DFT results

formula & space group & method & net spin moment [μ_B/atom] \\
\hline
CdBr2 & Pnnm & r2SCAN+rVV10 & 0.0 \\
W2CuYO8 & P2/c & hybrid DFT (HSE06) & 0.0 \\